Calculated properties

According to r2SCAN+rVV10, one adsorbed Na atom on an Pt(100) substrate (remark: this method missed its lab check on metal adatoms) has an atomic adsorption energy with respect to the isolated atom (negative means binding) of -3.344 eV.

According to r2SCAN+rVV10, a shorted capacitor of wurtzite Ga0.67Sc0.33N (0001) between Pd(111) electrodes (8 cation planes thick, ordered alloy with zigzag chains of the rarer cation, fcc Pd strained to fit the film, abrupt single-domain model) (remark: not checked against measurements) has an out-of-plane polarization P$_{z}$ of the film's central structure, evaluated at zero field with the nonpolar layered hexagonal phase as the reference of 114.4 μC cm⁻², an electric displacement field at the center of the film of 113.9 μC cm⁻², an out-of-plane strain at the film center relative to bulk with the same in-plane lattice parameters of 0.0 % and a bulk value of the average out-of-plane cation–anion polar shift of 0.58 Å.

According to HSE06 ΔSCF, an O atom (bonded to 2 Si at 1.60 to 1.61 Å with an angle of 138°; 5.3 Å from the defect's centre; 4.5 Å into the amorphous SiO2 from the interface) at an O vacancy (charge 0; 2.0 Å into the amorphous SiO2 from the interface) in a stack of amorphous SiO$_{2}$ with a monoclinic HfO$_{2}$(001) overlayer (remark: atoms' shifts narrowly missed their lab check; one small model of the interface; includes this model's interface dipole) has an O 1s XPS chemical shift from the mean line inside the monoclinic HfO$_{2}$ layer of the defect-free stack of 1.36 eV.

According to optB88-vdW on rev-vdW-DF2 geometries, an ordered monolayer of the carboxylic acid C11H5F17O2 (R-COOH → RCOO* + H*, R = 1H,1H,2H,2H-perfluorodecyl, H* on a surface anion) on bare hex-La$_{2}$O$_{3}$(0001) (2.49 molecules per nm², 1 per cell) (remark: not checked against measurements; includes a rearrangement of the surface) has an energy of reaction per attached molecule starting from the unfunctionalised substrate and the gas (negative if downhill) of -3.12 eV.

According to harmonic transition-state theory on RPBE//rev-vdW-DF2, the splitting of surface-bound SiH$_{3}$N(CH$_{3}$)$_{2}$ into surface-bound SiH$_{2}$N(CH$_{3}$)$_{2}$ and H on the Co/Si-terminated (100) face of CoSi already carrying 8.5 adsorbed chlorine atoms per square nanometer (1.17 nm² cell) (remark: the surface itself rearranges; the layer rearranges into a higher form than its reference, and a lower one may exist; any barrier to entering the layer is left out; may be too fast, as any rise to the separated fragments isn't counted) has a base-10 logarithm of the reaction probability per incident gas molecule at 300 °C, if not blocked by the layer of -21.1.

According to HSE06 at r2SCAN's lattice, the point defect $\mathrm{Si_{Hf}}$ in HfO$_{2}$ (Pca2$_{1}$) (charge -2, C1 symmetry, atom: the defect's Si, with 3 O as neighbours) has a highest local vibrational mode (LVM) frequency with only this atom allowed to move of 427 cm-1.

According to DD-PBE0 on HSE06 geometries, a vanadium atom occupying a silicon lattice site next to a fluorine atom occupying a carbon lattice site in 4H-SiC (P6$_{3}$mc) (4H polytype, charge 0, spin 1, on the hexagonal site of Si and the quasi-cubic site of C, about Cs symmetry, nucleus: Si with 4 C at 1.86 to 1.89 Å, 3.05 Å from the atom with the most spin, mean of 2 alike) (remark: the isotropic part lacks core polarization) has an isotropic ²⁹Si hyperfine parameter A$_{iso}$ of -4.19 MHz and an axial component b of the ²⁹Si hyperfine tensor (A∥ = a + 2b) of -0.45 MHz.

According to r2SCAN+rVV10, WF$_{6}$ adsorbed on bare W-terminated WC(0001) (coverage 1.14 per nm², intact) (remark: this method missed its lab check; at best metastable, as a reacted form is lower in r2SCAN+rVV10) has an adsorption energy E$_{ads}$ (negative = exothermic) of -1.83 eV.

At the harmonic transition-state theory on optB88-vdW//rev-vdW-DF2 level, the reaction Rh(cyclo[CCHCHCHCH])* → Rh* + cyclo[CCHCHCHCH]* on Si-terminated MnP-type RhSi(011) (axes b < a < c) precovered with 15.2 Si per nm² (1.58 nm² cell) (remark: the same calculation in rev-vdW-DF2 missed its lab check on clean surfaces' barriers; the surface itself rearranges; an adsorbed state may be short-lived; the saddle has no imaginary mode on a rigid slab) shows a log10(k$_{f}$/s⁻¹) at 200 °C of 1.0, a log10(k$_{f}$/s⁻¹) at 300 °C of 3.1 and a log10(k$_{f}$/s⁻¹) at 400 °C of 4.6.

At the ωB97X-D3(BJ) level, the transition state of the gas-phase abstraction Sc(N(CH3)2)3 + NH2 → Sc(CH3NCH2)(N(CH3)2)2 + NH3 (doublet path) shows an absolute frequency of the imaginary mode of 1060 cm-1, a r_Sc–N (extra reactant–reactant bond) of 2.18 Å, a bond order (Mayer) of the additional Sc···N bonding interaction between the reactants of 0.63, a Hirshfeld partial charge summed over the first reactant's atoms of 0.14 e and a fragment spin population of reactant 1 of 0.89.

According to ωB97M-V/SMD//B3LYP-D4 with 12 explicit outer waters, aqueous [Cr(C10H12N2O8)]⁻ (octahedral, quartet, ligand bound by 2 amine N and 4 carboxyl O; ligand, in any protonation state: ethylenediaminetetraacetate) has a total IAO charge on the outer water molecules of -0.46 e.

At the r2SCAN with HSE06 band edges level, the point defect $\mathrm{Se_{O}}$ in alpha-TeO$_{2}$ (P4$_{1}$2$_{1}$2) (in the growth that favours it most, with chemical potentials relative to the elements of -0.02 eV for Se and -1.58 eV for O) (remark: not converged with the cell's size; not checked against measurements) shows a defect formation energy at the valence band maximum (q = +4) of -3.72 eV.

According to r2SCAN, $\mathrm{Fe_{Ga}}$-$\mathrm{B_{Ga}}$ in GaN (charge 0, C1 symmetry, local vibrational mode: the 6th highest of 7, in a phonon gap) has a kinetic energy distribution (KED) fraction for the B atom in the defect of 0.23, a modal KE fraction (N neighbour, 1.67 Å from defect B) of 0.17, a modal KE fraction (N neighbour, 1.65 Å from defect B) of 0.16, a modal KE fraction (N neighbour, 1.66 Å from defect B) of 0.12, a modal KE fraction (N neighbour, 1.68 Å from defect B) of 0.12 and an inclination to the c axis of the motion of the boron atom in the defect of 56 °.

According to DD-PBE0 on HSE06 geometries, Mg on B's site next to interstitial H in h-BN (P63/mmc) (at the measured lattice, charge +1, spin 1/2, about C1 symmetry, nucleus: N with 3 B at 1.44 to 1.45 Å, 2.42 Å from the atom with the most spin) has a ¹⁴N isotropic hyperfine coupling constant of 6.34 MHz, a ¹⁴N anisotropic hyperfine constant b (A∥ = a + 2b) of 2.40 MHz, a ¹⁴N nuclear quadrupole coupling constant of 0.29 MHz and a local spin population from Voronoi analysis of 0.039 electrons.

According to LAK on r2SCAN geometries, AlSb (F-43m) with Mg on 6.25% of the Al sites (1.1×10²¹ cm⁻³) (periodic array of neutral dopants, at the undoped r2SCAN+rVV10 lattice, no spin-orbit coupling) (remark: not checked against measurements) has a doped-to-undoped band velocity ratio at the Fermi surface, corrected for supercell band folding of 0.94, a fraction of spectral weight remaining in the unfolded band at the Fermi surface (FS) of 82 %, a Mg band character at E$_{F}$ of 1.2 % and a site-projected band weight at the Fermi surface (replaced atom, before doping) of 1.0 %.

At the r2SCAN level, an O atom (bonded to 1 In and 2 Ga; 2.89 Å from the defect) at interstitial H (charge -1; as H on metal; nearest metals Ga at 1.6 Å, In at 2.5 Å, In at 2.8 Å, In at 3.0 Å and Ga at 3.2 Å) in amorphous In-Ga oxide (In:Ga = 2:1) (remark: not checked against measurements; a learned potential made the glass; usually not the lowest form at this charge; without the cell's charged background, about 0.2 eV higher per unit of positive charge; with the core hole its sign may differ) shows an initial-state ΔBE(O 1s) vs. the O mean in the defect-free film of -0.23 eV and an initial-state ΔBE(O 1s) vs. the same atom without the defect of -0.10 eV.